Simulation summary

Task: estimate the HSE06 hybrid DFT result for tetragonal CLaMo2Si2 (P4/mmm).
Answer: volume per atom 16 Å^3/atom